According to r²SCAN+rVV10, a surface Si atom (bonded to 3 Si, and to C of the adsorbate; 1.6 Å below the adsorbate-free surface's top heavy atom) beside reacted InMe3 (split into C2H7InO (with OH from the slab, with no bond to the surface) and CH3 (on Si)) on (111)-oriented silicon with its outermost atoms capped 1:1 by OH (coverage 0.87 per nm²) (remark: an idealized termination; other products may be lower) has a d(Si–Si) of 2.35 Å and a Si–C bond length to the adsorbate of 1.90 Å.